Simulation summary

Task: estimate the r2SCAN result for substitutional La solute on the Zr site at the (0001) deformation fault (I2) in hexagonal zirconium (space group P6<sub>3</sub>/mmc) (remark: not checked against measurements).
Answer: ΔE<sub>seg</sub> (site adjacent to the fault plane, nearest position, negative = segregation favored) -0.272 eV

Q: What does PBEsol on r2SCAN geometries give for substitutional Mn on the Mo site at the maximum of the generalized stacking fault energy (GSFE) curve for 1/2[1-11] slip on the (110) plane in cubic molybdenum (space group Im-3m) (remark: not checked against measurements; this method finds another magnetic state)?
A: The ΔE<sub>seg</sub> (site adjacent to the fault plane, nearest position, negative = segregation favored) is -0.326 eV.

Task: estimate the HSE06 on r2SCAN geometries (VASP) result for interstitial O at the extrinsic stacking fault on (111) in Ge (space group Fd-3m) (charge 0) (remark: not checked against measurements).
Answer: segregation energy E<sub>seg</sub> for the most favourable site at or adjacent to the fault (negative for binding) -0.077 eV

Task: estimate the RPBE on rescaled rev-vdW-DF2 geometries result for Mo in place of one Ni atom in the top plane of the Ni-terminated δ-Ni2Si(100) surface (axes b < a < c) (remark: the same calculation in rev-vdW-DF2 missed its lab check on pure metals).
Answer: segregation energy relative to the equivalent site 4.4 Å below the surface (negative if this site is favored) 0.72 eV

Task: estimate the r2SCAN result for substitutional As on the Si site at the (4,2) single Shockley stacking fault on the (0001) plane in hexagonal silicon carbide (space group P6<sub>3</sub>mc) (6H, Zhdanov sequence towards the Si face, q = +1) (remark: not checked against measurements).
Answer: dopant segregation energy at the site closest to the fault plane, taken from the side of the polar fault with the lower dopant energy, negative values meaning segregation is favored 0.050 eV and minimum segregation energy over sites near the planar fault, for the side of the polar fault on which the defect has the lower energy, negative if bound to the fault 0.003 eV

Task: estimate the RPBE on r2SCAN geometries result for Al on Ru's site at the coherent twin boundary on (10-11) in Ru (space group P63/mmc) (remark: not checked against measurements).
Answer: segregation energy at the smaller site in the fault plane (negative = bound) -0.385 eV

Task: estimate the r2SCAN (VASP) result for Cu on Al's site at the intrinsic stacking fault on (111) in Al (space group Fm-3m) (remark: not checked against measurements).
Answer: ΔE<sub>seg</sub> (site adjacent to the fault plane, nearest position, negative = segregation favored) 0.036 eV and E<sub>seg</sub> at the most stable site near the fault, negative for binding -0.013 eV

Q: What does PBEsol on rescaled r2SCAN geometries (VASP) give for Se on Si's site at the I3 (T2) stacking fault on (0001) in Si (space group P63/mmc) (charge 0) (remark: not checked against measurements)?
A: The ΔE<sub>seg</sub> (site adjacent to the fault plane, nearest position, negative = segregation favored) is 0.089 eV and the E<sub>seg</sub> at the most stable site near the fault, negative for binding is -0.017 eV.

Task: estimate the r2SCAN result for substitutional Zn solute on the Hf site at the (0001) deformation fault (I2) in hexagonal hafnium (space group P6<sub>3</sub>/mmc) (remark: not checked against measurements).
Answer: ΔE<sub>seg</sub> (site adjacent to the fault plane, nearest position, negative = segregation favored) -0.188 eV

Task: estimate the PBEsol on r2SCAN geometries result for Hf_Cu at the ESF on the (111) plane in cubic copper (space group Fm-3m) (remark: not checked against measurements).
Answer: ΔE<sub>seg</sub> (site adjacent to the fault plane, nearest position, negative = segregation favored) -0.058 eV

Task: estimate the PBEsol on r2SCAN geometries result for Cd on B's site at the coherent twin boundary on (111) in BN (space group F-43m) (a rotation twin, charge -1) (remark: not checked against measurements).
Answer: dopant segregation energy at the site closest to the fault plane, taken from the side of the polar fault with the lower dopant energy, negative values meaning segregation is favored -0.201 eV and minimum segregation energy over sites near the planar fault, for the side of the polar fault on which the defect has the lower energy, negative if bound to the fault -0.276 eV

Task: estimate the RPBE on r2SCAN geometries result for Zn_Nb at the (112) CTB in cubic niobium (space group Im-3m) (with an in-plane translation away from the ideal structure) (remark: not checked against measurements; the reference site may not be converged).
Answer: ΔE<sub>seg</sub> (site adjacent to the fault plane, nearest position, negative = segregation favored) -0.101 eV

Q: What does PBEsol on r2SCAN geometries give for substitutional In on the Si site at a stacking fault on the (110) plane in tetragonal molybdenum disilicide (space group I4/mmm) (fault vector 1/4[1-11]) (remark: not checked against measurements)?
A: The ΔE<sub>seg</sub> (site adjacent to the fault plane, nearest position, negative = segregation favored) is -0.009 eV and the E<sub>seg</sub> at the most stable site near the fault, negative for binding is -0.046 eV.

Q: What does r2SCAN give for Sc substituting for Ni at the (110) antiphase boundary in cubic nickel monoaluminide (space group Pm-3m) (1/2[1-11] translation, with the structure then moved off ideal parallel to the fault plane) (remark: not checked against measurements)?
A: The ΔE<sub>seg</sub> (site adjacent to the fault plane, nearest position, negative = segregation favored) is -0.612 eV.

Q: What does r2SCAN give for Hf on Ir's site at the top of the slip by 1/6[11-2] on (111) in Ir (space group Fm-3m) (remark: not checked against measurements)?
A: The ΔE<sub>seg</sub> (site adjacent to the fault plane, nearest position, negative = segregation favored) is -0.204 eV and the change in fault energy per 1% of sites, estimated for a dilute random solid solution is -16.3 mJ/m².

Task: estimate the r2SCAN result for Li_Zn at the ISF on the (111) plane in cubic zinc telluride (space group F-43m) (charge state -1) (remark: not checked against measurements).
Answer: dopant segregation energy at the site closest to the fault plane, taken from the side of the polar fault with the lower dopant energy, negative values meaning segregation is favored 0.000 eV

Q: What does r2SCAN (VASP) give for Mg_Ga at the ISF on the (111) plane in cubic gallium arsenide (space group F-43m) (charge state -1) (remark: not checked against measurements; uncertain by about 0.005 eV from the potential step across the fault)?
A: The dopant segregation energy at the site closest to the fault plane, taken from the side of the polar fault with the lower dopant energy, negative values meaning segregation is favored is -0.042 eV.

Q: What does r2SCAN give for an interstitial H atom at the (10-10) inversion domain boundary (IDB* structure) in hexagonal gallium nitride (space group P6<sub>3</sub>mc) (charge state +1) (remark: not checked against measurements)?
A: The segregation energy for the most stable site in the planar fault, with negative values meaning binding is -0.547 eV.

Task: estimate the PBEsol on rescaled r2SCAN geometries (VASP) result for In on Al's site at the intrinsic stacking fault on (111) in AlSb (space group F-43m) (charge 0) (remark: not checked against measurements).
Answer: ΔE<sub>seg</sub> (site adjacent to the fault plane, nearest position, negative = segregation favored) -0.011 eV

Task: estimate the PBEsol on r2SCAN geometries result for N on As's site at the intrinsic stacking fault on (111) in AlAs (space group F-43m) (charge 0) (remark: not checked against measurements).
Answer: ΔE<sub>seg</sub> (site adjacent to the fault plane, nearest position, negative = segregation favored) -0.007 eV and E<sub>seg</sub> at the most stable site near the fault, negative for binding -0.016 eV

Task: estimate the BEEF-vdW on rescaled rev-vdW-DF2 geometries result for Zn in place of one Si atom 3.0 Å below the Co/Si-terminated CoSi(100) surface (remark: the same calculation in rev-vdW-DF2 missed its lab check on pure metals).
Answer: segregation energy relative to the equivalent site 4.4 Å below the surface (negative if this site is favored) 0.02 eV

Q: What does RPBE on r2SCAN geometries give for Ag_Ta at the (112) CTB in cubic tantalum (space group Im-3m) (with an in-plane translation away from the ideal structure) (remark: not checked against measurements)?
A: The ΔE<sub>seg</sub> (site adjacent to the fault plane, nearest position, negative = segregation favored) is -0.015 eV.

Task: estimate the r2SCAN result for Ga on Al's site at the superlattice intrinsic stacking fault on (111) in Al3Sc (space group Pm-3m) (with a shift of 1/3[-1-12]) (remark: not checked against measurements).
Answer: ΔE<sub>seg</sub> (site adjacent to the fault plane, nearest position, negative = segregation favored) -0.012 eV and change in fault energy per 1% of sites, estimated for a dilute random solid solution 0.6 mJ/m²

Q: What does PBEsol on r2SCAN geometries give for substitutional Cu on the W site at a stacking fault on the (110) plane in tetragonal tungsten disilicide (space group I4/mmm) (fault vector 1/4[1-11]) (remark: not checked against measurements)?
A: The ΔE<sub>seg</sub> (site adjacent to the fault plane, nearest position, negative = segregation favored) is 0.448 eV and the E<sub>seg</sub> at the most stable site near the fault, negative for binding is -0.289 eV.